Within r2SCAN + spin-orbit coupling + Boltzmann transport with a constant relaxation time, YIrSi (space group Pnma) (r2SCAN structure, axes b < a < c) (remark: the same calculation in r2SCAN missed its lab check on Hall coefficients for a constant mean free path; the mean Hall coefficient's sign depends on the scattering that is assumed) is found to have a low-field ordinary Hall constant at 295 K for a field applied along the a direction (positive if hole-like) of 3.55 ×10⁻¹⁰ m³/C, an ordinary Hall coefficient for B ∥ b and ω_cτ ≪ 1 at 295 K (R_H < 0 for electrons) of 1.94 ×10⁻¹⁰ m³/C, a 295 K low-field ordinary Hall coefficient (B along c, electrons negative, holes positive) of -2.92 ×10⁻¹⁰ m³/C and an ordinary R_H at 295 K (low-field limit, directional average, negative if electron-like) of 0.855 ×10⁻¹⁰ m³/C.